First-principles data

Task: estimate the DFT-r2SCAN result for the bound O–vacancy pair, with the vacancy on the Nb site, in diniobium nitride (P3̄1m) (O with 5 Nb and 2 N neighbors) (remark: not checked against measurements).
Answer: ZPE-uncorrected E_bind(O_i–vacancy) with attraction taken as positive 1.18 eV and ZPE-corrected binding energy of interstitial oxygen to the vacancy (positive for attraction) 1.17 eV